Computed values

At the r2SCAN level, TiRu2Al in Fm-3m (on the lattice of TiNi2Al) shows an intrinsic resistivity at 300 K of 17 μΩ·cm.
In the lab, unstrained TiN (face-centred cubic, Fm-3m) shows a resistivity of 25 μΩ cm (298 K). According to r2SCAN, rock-salt TiN in Fm-3m (+1.2% uniaxial strain along [001]) has an intrinsic resistivity at 300 K of 18 μΩ·cm.
At the PBEsol level, B11 ZrAg in P4/nmm (at 6 GPa) shows an intrinsic resistivity at 300 K of 13 μΩ·cm.
At the PBEsol level, W₂CSi in P6̄m2, no. 187 shows an intrinsic resistivity at 300 K of 18 μΩ·cm.
According to r2SCAN, ZrWC₂ (zirconium tungsten carbide) in P6̄m2, no. 187 has an intrinsic resistivity at 300 K of 26 μΩ·cm.
According to PBEsol, TaZr2NbN4 in P-6m2 has an intrinsic resistivity at 300 K of 25 μΩ·cm.
At the PBEsol level, TaZrC₂ (tantalum zirconium carbide) in P4/mmm, no. 123 shows an intrinsic resistivity at 300 K of 17 μΩ·cm.
Experimentally, Ag (Fm-3m) has a resistivity of 1.59 μΩ cm (bulk). At the r2SCAN level, Ag in Fm3̄m, no. 225 shows an intrinsic resistivity at 300 K of 2 μΩ·cm.
According to PBEsol, B2 MgLa in Pm-3m (-1% uniaxial strain along [001]) has an intrinsic resistivity at 300 K of 41 μΩ·cm.
Measurements on Pt (face-centered cubic, Fm-3m) at ambient pressure find a resistivity of 10.6 μΩ cm. At the PBEsol level, Pt in Fm3̄m, no. 225 (at 20 gigapascals) shows an intrinsic resistivity at 300 K of 6 μΩ·cm.
According to PBEsol, fluorite-type PtAl₂ in Fm3̄m, no. 225 ((110) biaxial strain, ε = +2.4%) has an intrinsic resistivity at 300 K of 7 μΩ·cm.
Experiment gives Zr3Al (Pm-3m) a resistivity of 93 μΩ cm (293 K). At the PBEsol level, L12 Zr₃Al shows an intrinsic resistivity at 300 K of 32 μΩ·cm.